Computed values

[diffusion Monte Carlo on cohesion (with LDA's fixed nodes)] SbB2O3F3 [Cm]: DMC cohesive energy = 5.33 eV atom⁻¹
[diffusion Monte Carlo on cohesion (with LDA's fixed nodes)] CaAs2O6 [P-31m]: DMC cohesive energy = 4.71 eV atom⁻¹
[diffusion Monte Carlo on cohesion (with LDA's fixed nodes)] MgBe8C3N2 [I-4m2]: DMC cohesive energy = 4.94 eV atom⁻¹
[diffusion Monte Carlo on cohesion (with LDA's fixed nodes)] Cs2SiAs2 [Ibam]: DMC cohesive energy = 2.98 eV atom⁻¹
[diffusion Monte Carlo on cohesion (with LDA's fixed nodes)] cubic SrF2 [Fm-3m]: DMC cohesive energy = 5.38 eV atom⁻¹ [experimental value: cohesive energy = 1534 kJ/mol (atomization energy of the solid, per formula unit)]
[diffusion Monte Carlo on cohesion (with LDA's fixed nodes)] Cs2C2 [P-62m]: DMC cohesive energy = 4.02 eV atom⁻¹
[diffusion Monte Carlo on cohesion (with LDA's fixed nodes)] CaI2 [P42/mnm]: DMC cohesive energy = 3.41 eV atom⁻¹ [experimental value: CaI2 (P-3m1): cohesive energy = 221.3 kcal/mol, or 3.199 eV per atom]
[diffusion Monte Carlo on cohesion (with LDA's fixed nodes)] CaC2 [P42/mnm]: DMC cohesive energy = 5.80 eV atom⁻¹
[diffusion Monte Carlo on cohesion (with LDA's fixed nodes)] Mg5Te4S [I-4m2]: DMC cohesive energy = 3.26 eV atom⁻¹
[diffusion Monte Carlo on cohesion (with LDA's fixed nodes)] Ca6ZrSi4 [P-43m]: DMC cohesive energy = 3.48 eV atom⁻¹
[diffusion Monte Carlo on cohesion (with LDA's fixed nodes)] CaBr2F8 [P4/mcc]: DMC cohesive energy = 2.70 eV atom⁻¹
[diffusion Monte Carlo on cohesion (with LDA's fixed nodes)] Cs4SiTe4 [P-43n]: DMC cohesive energy = 3.00 eV atom⁻¹
[diffusion Monte Carlo on cohesion (with LDA's fixed nodes)] Be15SiB2C6 [Imm2]: DMC cohesive energy = 4.84 eV atom⁻¹
[diffusion Monte Carlo on cohesion (with LDA's fixed nodes)] ZrNBr [Pmmn]: DMC cohesive energy = 6.02 eV atom⁻¹
[diffusion Monte Carlo on cohesion (with LDA's fixed nodes)] B24C3O2 [Cm]: DMC cohesive energy = 6.38 eV atom⁻¹
[diffusion Monte Carlo on cohesion (with LDA's fixed nodes)] MgBeTe2 [I-42d]: DMC cohesive energy = 3.23 eV atom⁻¹
[diffusion Monte Carlo on cohesion (with LDA's fixed nodes)] rock salt CaTe [Fm-3m]: DMC cohesive energy = 4.04 eV atom⁻¹ [experimental value: cohesive energy = 662 kJ/mol (heats of formation)]
[diffusion Monte Carlo on cohesion (with LDA's fixed nodes)] NaSbN2 [I-42d]: DMC cohesive energy = 3.36 eV atom⁻¹
[diffusion Monte Carlo on cohesion (with LDA's fixed nodes)] CaMg2Be6Al3N9 [P63]: DMC cohesive energy = 5.07 eV atom⁻¹
[diffusion Monte Carlo on cohesion (with LDA's fixed nodes)] Ca2AlF7 [Pnma]: DMC cohesive energy = 5.44 eV atom⁻¹
[diffusion Monte Carlo on cohesion (with LDA's fixed nodes)] Ca(BrO3)2 [Fdd2]: DMC cohesive energy = 2.94 eV atom⁻¹
[diffusion Monte Carlo on cohesion (with LDA's fixed nodes)] MgAs2O6 [P-31m]: DMC cohesive energy = 4.52 eV atom⁻¹
[diffusion Monte Carlo on cohesion (with LDA's fixed nodes)] Sc2SeS2 [C2/m]: DMC cohesive energy = 5.28 eV atom⁻¹
[diffusion Monte Carlo on cohesion (with LDA's fixed nodes)] rock salt CaS: DMC cohesive energy = 4.84 eV atom⁻¹ [experimental value: cohesive energy = 222 kcal/mol]
[diffusion Monte Carlo on cohesion (with LDA's fixed nodes)] Si2O3I2 [P321]: DMC cohesive energy = 5.04 eV atom⁻¹
[diffusion Monte Carlo on cohesion (with LDA's fixed nodes)] Cs20P6SI14 [P-3]: DMC cohesive energy = 2.82 eV atom⁻¹
[diffusion Monte Carlo on cohesion (with LDA's fixed nodes)] ScBe2CN [P3m1]: DMC cohesive energy = 5.55 eV atom⁻¹
[diffusion Monte Carlo on cohesion (with LDA's fixed nodes)] Sc2S3 [R-3c]: DMC cohesive energy = 5.36 eV atom⁻¹ [experimental value: Sc2S3 (Fddd): cohesive energy = 5.71 eV per atom (heats of formation)]
[diffusion Monte Carlo on cohesion (with LDA's fixed nodes)] BaMg2Sb2 [P-3m1]: DMC cohesive energy = 2.97 eV atom⁻¹
[diffusion Monte Carlo on cohesion (with LDA's fixed nodes)] BeSO4 [I-4]: DMC cohesive energy = 4.88 eV atom⁻¹
[diffusion Monte Carlo on cohesion (with LDA's fixed nodes)] NaLiS [P4/nmm]: DMC cohesive energy = 3.31 eV atom⁻¹
[diffusion Monte Carlo on cohesion (with LDA's fixed nodes)] BeSi(AsO4)2 [P-4]: DMC cohesive energy = 5.11 eV atom⁻¹